We ran r2SCAN on orthorhombic Al2AuRh (#38) and found that its permittivity at 633 nm (ε1) is -7.1 and its permittivity at 633 nm (ε2) is 15.